First-principles data

A (1 1 0) slab of rock-salt lanthanum monoantimonide (4.6 Å thick film) was studied in DFT-PBEsol, where its valence band maximum below the vacuum level equals 3.9 eV.

A (10-10) slab of In<sub>5</sub>GaN<sub>6</sub> (P31m) (5.2 Å thick film) was studied in r2SCAN+D3(BJ), where its valence band maximum below the vacuum level equals 5.1 eV.

An atomically thin sheet of ordered InTe<sub>0.5</sub>Se<sub>0.25</sub>S<sub>0.25</sub> (Cm) (thickness 1 layer) was studied in rev-vdW-DF2 (remark: doubtful), where its valence band maximum below the vacuum level equals 5.4 eV.

Within DFT-PBE, an atomically thin sheet of BiSbSe<sub>2</sub>Te (R3m) (thickness 1 layer) is found to have a valence band maximum below the vacuum level of 5.6 eV.

Within DFT-PBE, a (0 1 0) slab of KScBr<sub>4</sub> (Cmmm) (10.6 Å thick film) is found to have a valence band maximum below the vacuum level of 6.8 eV.

Within DFT-r2SCAN, an atomically thin sheet of Sn<sub>2</sub>PtS<sub>3</sub>Se<sub>3</sub> (Cm) (2 layers thick) (remark: doubtful) is found to have a valence band maximum below the vacuum level of 6.1 eV.

Within DFT-PBE, a (0 0 1) slab of open-framework elemental silicon (Si24) (19.1 Å slab, dangling bonds saturated with H) is found to have a valence band maximum below the vacuum level of 4.4 eV.

A (1 0 0) slab of ordered Ga<sub>0.8</sub>Al<sub>0.2</sub>P (I-4m2) (7.7 Å thick film) was studied in DFT-r2SCAN, where its valence band maximum below the vacuum level equals 5.7 eV.

An atomically thin sheet of α-stannous oxide (P4/nmm) (thickness 1 layer) was studied in PBEsol+D3, where its valence band maximum below the vacuum level equals 5.3 eV. In the lab, SnO (P4/nmm) shows an ionisation energy of 4.65 eV (film, p-type, measured in air, photoelectron spectroscopy in air).

Within DFT-PBE, the (100) surface of SnSiO4 (Pmn21) (6.0 Å film) (remark: doubtful: the cells may differ in a second way, such as a distortion that only some of them made, so their differences needn't come from the stated change) is found to have a valence band maximum below the vacuum level of 7.5 eV.

Within DFT-PBE, a (0001) slab of 4H-germanium (13.4 Å slab, dangling bonds saturated with H) is found to have a valence band maximum below the vacuum level of 4.4 eV.

The (10-10) surface of Al5InSb6 (P31m) (6.5 Å film) was studied in PBE+D4, where its valence band maximum below the vacuum level equals 5.0 eV.

The (001) surface of Li4PH (I41/a) (9.0 Å film) was studied in DFT-PBEsol, where its valence band maximum below the vacuum level equals 3.4 eV.

A sheet of MoSe2 (under +0.5% of biaxial strain in its plane) was studied in DFT-PBE, where its valence band maximum below the vacuum level equals 5.3 eV.

An atomically thin sheet of boron nitride (BN) (P-6m2) (thickness 1 layer) was studied in DFT-r2SCAN, where its valence band maximum below the vacuum level equals 6.1 eV.

An atomically thin sheet of 2H-tungsten telluride (P6<sub>3</sub>/mmc) (2 layers thick) was studied in rev-vdW-DF2, where its valence band maximum below the vacuum level equals 4.9 eV.

Within r2SCAN+D3(BJ), a sheet of SnSSe (C2/m) (1 layer) is found to have a valence band maximum below the vacuum level of 6.5 eV.

A (0 1 0) slab of α′-gallium sesquisulfide (Cc) (13.1 Å thick film) was studied in HSE06@PBE, where its valence band maximum below the vacuum level equals 6.9 eV.

Within rev-vdW-DF2, an atomically thin sheet of litharge (lead monoxide) (3 layers thick) is found to have a valence band maximum below the vacuum level of 4.4 eV.

Within DFT-PBE, a (0 1 0) slab of ordered In<sub>0.5</sub>Ga<sub>0.5</sub>AlS<sub>3</sub> (Cm) (3.7 Å thick film) is found to have a valence band maximum below the vacuum level of 5.3 eV.

A (11-20) slab of bismuth antimonide (BiSb) (R3m) (13.3 Å thick film) was studied in DFT-PBEsol, where its valence band maximum below the vacuum level equals 4.4 eV.

Within DFT-PBEsol, a (0 1 0) slab of ordered Si<sub>0.5</sub>Sn<sub>0.5</sub> (Amm2) (8.4 Å slab, dangling bonds saturated with H) is found to have a valence band maximum below the vacuum level of 4.6 eV.

Within DFT (LDA), a sheet of ZrPtS2Se2 (Pm) (1 layer) (remark: doubtful) is found to have a valence band maximum below the vacuum level of 6.0 eV.

Within PW91, the (11-20) surface of Al2NP (P3m1) (6.9 Å film) is found to have a valence band maximum below the vacuum level of 5.2 eV.